r2SCAN with HSE06 band edges gives a Cl interstitial defect in zinc-blende ZnSe (best-case growth conditions for incorporation, μ_Cl = -1.22 eV with the elemental standard state as zero) (remark: a lower state may be missing; not checked against measurements) a formation energy with Fermi level at valence band top (charge +1) of 1.77 eV, a formation energy with Fermi level at valence band top (charge -1) of 4.39 eV and a formation energy with Fermi level in mid gap of 2.98 eV.